With DFT (r2SCAN), we obtain for an O atom (bonded to 3 In and 1 Zn; 2.98 Å from the defect) at an O vacancy (charge +2; the missing O was bonded to 2 In, 1 Ga and 1 Zn; nearest metals Ga at 2.3 Å, In at 2.3 Å, In at 2.5 Å, Zn at 2.7 Å and In at 3.6 Å) in amorphous indium gallium zinc oxide with an atomic ratio of In:Ga:Zn = 4:1:1 (remark: such values missed their lab check; a learned potential made the glass; includes a lasting rearrangement of the glass) a ¹⁷O quadrupolar coupling constant C_Q of 3.48 MHz and an asymmetry parameter of the nuclear quadrupole interaction of 0.86.